DFT results

Ti3V3Sn2 (space group R32) by r2SCAN => partial DOS of Ti 3d states at E_F per eV and Ti atom 1.09, partial DOS of V 3d states at E_F per eV and V atom 0.91, partial DOS of Sn 5s states at E_F per eV and Sn atom 0.011, partial DOS of Sn 5p states at E_F per eV and Sn atom 0.14
orthorhombic BaZn5 (space group Cmcm, no. 63) by r2SCAN (remark: metallic, and in good metals electrons carry most of the heat) => carrier thermal conductivity at 300 K according to the Wiedemann–Franz law 22 W m-1 K-1, B/G 1.72, compressional wave velocity 3.95 km/s, shear sound velocity 2.26 km/s, average acoustic velocity 2.51 km/s, Debye temperature T_D 277 K, amorphous limit of the lattice thermal conductivity 0.65 W m-1 K-1
LaAu3F12 (space group R-3c) by r2SCAN => bulk modulus K 33 GPa
tetragonal Y2ScMg (space group P4/mmm, no. 123) by r2SCAN => magnetic moment 0.29 Bohr magnetons per atom
triclinic MgGa2TeSe3 (space group P1, no. 1) by r²SCAN+rVV10 => energy offset between the first and second valence bands 0.10 eV
rhombohedral Cs2PaW3O12 (space group R-3m, no. 166) by r2SCAN => closest W–O contact distance 1.92 Å, closest Pa–O contact distance 2.18 Å, closest Cs–O contact distance 3.30 Å
monoclinic MnVO4 (space group Pc, no. 7) by r²SCAN+U => avg. Bader charge (Mn) 1.90 e, avg. Bader charge (V) 2.35 e, avg. Bader charge (O) -1.06 e
SrPt2SnBi (space group P21/m) by r²SCAN+rVV10 => intraband plasma frequency 3.78 eV, rms band velocity at the Fermi level 5.35 ×10⁵ m/s, electrical resistivity times electron MFP 20.3 ×10⁻¹⁶ Ω m², smallest principal plasma frequency 2.53 eV, maximum plasma energy ħω_p 4.43 eV, product of bulk resistivity and mean free path (ρ_0λ) along the optimal axis 14.5 ×10⁻¹⁶ Ω m²
orthorhombic Sr3ScAs3 (space group Cmce, no. 64) by r²SCAN+rVV10 => electron effective mass along [010] 1.5 m₀, electron effective mass along c 1.5 m₀, conduction-band effective mass along a 8.1 m₀
hexagonal BaPt2In9 (space group P6/mmm, no. 191) by r2SCAN => D(E_F) 0.40 per eV per atom
Tl3AsSeS3 (space group P63) by r²SCAN+rVV10 => occupation n_4p per Se atom 4.4, centroid of the occupied Se 4p PDOS (E_VBM = 0) -1.77 eV, occupation n_3p per S atom 4.5, centroid of the occupied S 3p PDOS (E_VBM = 0) -2.03 eV
tetragonal KAgMnI4 (space group I-4, no. 82) by r²SCAN+U+rVV10 => main component V_zz of the EFG tensor at Mn 8.15 ×10²¹ V/m², Mn-site field-gradient asymmetry parameter 0.00, Mn quadrupolar coupling constant C_Q (absolute value) 65.0 MHz, highest-frequency Mn NQR line 19.5 MHz, main component V_zz of the EFG tensor at I 18.0 ×10²¹ V/m², I-site field-gradient asymmetry parameter 0.85
CsNa2TaO4 (space group I-42m) by HSE06 => calculated smallest valence-to-conduction band separation at the same k-point 5.33 eV, calculated band gap including spin-orbit coupling 5.27 eV, calculated smallest direct gap including spin–orbit coupling (SOC) 5.27 eV
rhombohedral Rb6CaCl8 (space group R-3, no. 148) by r²SCAN+rVV10 => main component V_zz of the EFG tensor at Rb 1.79 ×10²¹ V/m², Rb-site field-gradient asymmetry parameter 0.70, Rb quadrupolar coupling constant C_Q (absolute value) 5.78 MHz, highest-frequency Rb NQR line 3.12 MHz, main component V_zz of the EFG tensor at Ca 0.126 ×10²¹ V/m², Ca-site field-gradient asymmetry parameter 0.00
monoclinic TlBaAsS4 (space group P2_1/m, no. 11) by r²SCAN+rVV10 => electron mass 5° off the [10−1] direction 0.43 m₀, electron effective mass along [010] 0.51 m₀, electron mass 21° off the [101] direction 1.0 m₀
monoclinic ZnIn6Sn2 (space group C2/m, no. 12) by r2SCAN => ħω_p (intraband, unscreened) 7.47 eV, lowest principal unscreened plasma frequency 6.68 eV, lowest plasmon energy 11.52 eV, plasmonic FOM (−Re ε/Im ε) at 633 nm 2.3, solar absorptance α_s (opaque) 11 %, VLT (10 nm film) 13 %